DFT results

Compound	Symmetry	Functional	DOS near E_F (about ±0.4 eV) [states/eV per atom]
Al4 Au1 Pt1	P4/mmm	AM05	0.359